Simulation summary

low-density a-InGaZnO4 (ρ = 5.53 g/cm³), O atom (bonded to 2 In and 1 Ga; 2.53 Å from the defect) at an O vacancy holding one H (charge -1; as H on metal; the missing O was bonded to 1 In and 2 Ga; nearest metals Ga at 1.6 Å, In at 2.1 Å, Ga at 2.5 Å, Zn at 3.4 Å and In at 3.5 Å) by DFT (r2SCAN) (remark: such values missed their lab check; a learned potential made the glass; metals trap two of the electrons, and in HSE06 such forms are almost never as stable as charge +1; includes a lasting rearrangement of the glass) → electric quadrupole coupling constant C_Q of the O-17 nucleus 3.84 MHz, asymmetry parameter η of the electric field gradient tensor 0.43